Computed values

crystal  space group  case  theory  remark  result
ordered Mg₀.₅Zn₀.₅O  P3m1  -  PBE+D3  -  electron effective mass 0.27 m_e
epsilon-Ag3Sn  Pmmn  +1.6% biaxial strain in the (010) plane  rSCAN  -  electronic density of states near the Fermi level (within about 0.2 eV) 0.273 states/eV per atom
La₆AlSn intermetallic  P4/mmm  -  DFT-PBE  -  second-order elastic constant C33 63.29 GPa; second-order elastic constant C44 30.53 GPa
PdSe  P42/m  -  SCAN  doubtful: it includes the strain energy of another functional's geometry  formation energy from the elements -0.4 eV per atom